Calculated properties

Ru2Co2NiAl5, (11-20) film, about 8 Å thick (on the ordered crystal's own axes), with Cu for the outermost Al
functional: r2SCAN meta-GGA
density of states within about 0.2 eV of the Fermi energy: 0.550 states/eV per atom
degree of spin polarisation around EF: -21.55 %
highest spin magnetic moment among all atomic sites: 1.849 μ_B

rhombohedral Ca₂LuSbO₆ (R3̄, rhombohedral)
functional: DFT (PBEsol)
calculated band-gap energy: 3.60 eV

triclinic Ga₃AlN₂P₂ (P1, triclinic), neutral antisite gallium on the phosphorus sublattice (Ga_P) (site 2 of 4), 32-atom cell, chemical potentials of the pure elements
functional: DFT (PBEsol)
remark: doubtful: it relaxed to a cell whose proportions differ from the given one's by over 8%
defect formation enthalpy ΔHf: 2.56 eV

orthorhombic MoPd₂ (Cmcm, orthorhombic)
functional: SOGGA
density of states within about 0.2 eV of the Fermi energy: 0.566 states/eV per atom

orthorhombic Zr₆AlCrO₂ (Amm2, orthorhombic)
functional: PET-OMat-S (machine-learned potential)
incompressibility: 115 GPa

monoclinic Si₂CGe(100) surface (C2, monoclinic), 12.0 Å thick
functional: DFT-LDA
VBM depth below vacuum: 5.04 eV

anti-PbCl2-type dirubidium telluride(010) surface, 11.0 Å thick
functional: PET-OMAD-S+D3(BJ) (machine-learned potential)
E_surf: 0.40 J/m^2

rhombohedral potassium calcium bromide(101̄1) surface (R3̄, rhombohedral), 12.5 Å thick
functional: HSE12
remark: doubtful: it includes the strain energy of another functional's geometry
E_surf: 0.21 J/m^2